1. wurtzite zinc sulphide, [11$\bar{2}$0], [1$\bar{1}$00] shear strain component = +1.2%: PET-OMat-S (machine-learned potential) lowest Γ-point phonon frequency excluding acoustic modes (imaginary reported as negative) 74.05 cm⁻¹
2. Ge$_{2}$As$_{2}$STe$_{4}$ (#160): rev-vdW-DF2 mean atomic volume 27 Å3/atom
3. Cd5ZnTe6 (C2/m): revTPSS (remark: doubtful: it includes the strain energy of another functional's geometry) formation energy from the elements -0.2 eV/atom
4. GaSbSeTe$_{2}$ (#160): SevenNet-l3i5 (machine-learned potential) (remark: doubtful: it includes the strain energy of another functional's geometry) formation energy from the elements -0.2 eV/atom